Crystal, Case, Functional, "r(Si-O) at the TS, bond formed [Å]", "r(O-H) at the TS, bond formed [Å]", Interatomic O-H distance in the activated complex (bond cleaved by the reaction) [Å], Interatomic Si-O distance in the activated complex (bond cleaved by the reaction) [Å], ν_imag of the transition state (lower bound) [1/cm]
"bare α-quartz SiO2(0001), closed by siloxane bridges", "etch step (*O)2SiF2 + H2O(g) → (*O)SiF2(OH) + *OH (H2O breaking the Si-O back bond; once the site has reacted with 2 HF), cell area 1.44 nm²", r²SCAN+rVV10, 1.79, 1.12, 1.33, 1.89, 762